{"compound": "LaLu2Ga2", "space_group": "No. 139", "method": "PBEsol+SOC", "DOS within ~0.2 eV of EF [states/eV per atom]": 0.706}
{"compound": "Mn2PtGe", "space_group": "P4/mmm", "system": "-1.2% uniaxial strain along [100]", "method": "WC", "DOS within ~0.2 eV of EF [states/eV per atom]": 0.819, "average Fermi velocity [10⁵ m/s]": 2.499, "spin polarization near the Fermi level [%]": -50.79, "largest local magnetic moment (spin contribution) [μ_B]": 3.143}
{"compound": "LaYAgMg", "space_group": "No. 99", "method": "PBEsol", "DOS within ~0.2 eV of EF [states/eV per atom]": 1.004, "average Fermi velocity [10⁵ m/s]": 2.586, "shear modulus (VRH average) [GPa]": 22.86, "E_VRH [GPa]": 59.56, "second-order elastic constant C11 [GPa]": 70.69, "second-order elastic constant C12 [GPa]": 47.00}
{"compound": "Ti4N3", "space_group": "No. 65", "system": "ε = -2.25% along [010], all other strain components zero", "method": "r2SCAN", "DOS within ~0.2 eV of EF [states/eV per atom]": 0.483, "elastic strain energy [meV atom⁻¹]": 7.395, "σ_uniaxial (tensile > 0) [GPa]": -10.22}
{"compound": "CdZnPb2As4", "space_group": "No. 82", "method": "r2SCAN", "DOS within ~0.2 eV of EF [states/eV per atom]": 0.042}
{"compound": "Ag2Cu3Al3", "space_group": "R32", "method": "LDA", "DOS within ~0.2 eV of EF [states/eV per atom]": 0.310}
{"compound": "Mn2Ga2Ge", "space_group": "P-3m1", "method": "TM", "remark": "doubtful: the cell isn't fully relaxed", "DOS within ~0.2 eV of EF [states/eV per atom]": 0.529, "spin polarization near the Fermi level [%]": 17.42, "largest local magnetic moment (spin contribution) [μ_B]": 2.113}
{"compound": "Hf3S5Te", "space_group": "No. 156", "method": "rVV10", "DOS within ~0.2 eV of EF [states/eV per atom]": 0.231, "shear modulus (VRH average) [GPa]": 22.88, "E_VRH [GPa]": 56.84, "second-order elastic constant C11 [GPa]": 118.2, "second-order elastic constant C12 [GPa]": 23.31, "second-order elastic constant C13 [GPa]": 11.90}
{"compound": "Ru4RhAl", "space_group": "No. 187", "method": "r2SCAN", "DOS within ~0.2 eV of EF [states/eV per atom]": 0.969, "Drude plasma energy ħω_p averaged over directions [eV]": 5.693, "intraband plasma frequency ωp (E ∥ ab) [eV]": 6.635, "Drude plasma energy ħω_p along the c axis [eV]": 3.031, "ρ0λ averaged over transport directions [10⁻¹⁶ Ω m²]": 6.847, "ab-plane ρ × λ [10⁻¹⁶ Ω m²]": 5.195}
{"compound": "Nb2CrCu", "space_group": "No. 225", "method": "r2SCAN+rVV10", "DOS within ~0.2 eV of EF [states/eV per atom]": 0.794}
{"compound": "Ti6Cd2Cu", "space_group": "No. 69", "system": "+0.75% uniaxial deformation along [010]", "method": "HSE06", "DOS within ~0.2 eV of EF [states/eV per atom]": 0.352}
{"compound": "ZrAlSe", "space_group": "No. 129", "system": "constrained to the ZrGaSe lattice", "method": "r2SCAN", "DOS within ~0.2 eV of EF [states/eV per atom]": 0.459}
{"compound": "V2AlC MAX phase", "space_group": "P63/mmc", "system": "-1% biaxial strain in the (10-10) plane", "method": "HSE06", "DOS within ~0.2 eV of EF [states/eV per atom]": 0.416, "elastic strain energy [meV atom⁻¹]": 3.218, "average in-plane stress (tensile positive) [GPa]": -4.396}
{"compound": "cobalt monoboride", "space_group": "No. 62", "method": "WC", "DOS within ~0.2 eV of EF [states/eV per atom]": 0.209}
{"compound": "CaLaRh2", "space_group": "No. 225", "method": "r2SCAN+rVV10", "DOS within ~0.2 eV of EF [states/eV per atom]": 0.462, "average Fermi velocity [10⁵ m/s]": 6.121}
{"compound": "CrRh", "space_group": "Pmma", "system": "at 6 GPa", "method": "PBEsol", "DOS within ~0.2 eV of EF [states/eV per atom]": 0.965, "average Fermi velocity [10⁵ m/s]": 3.619}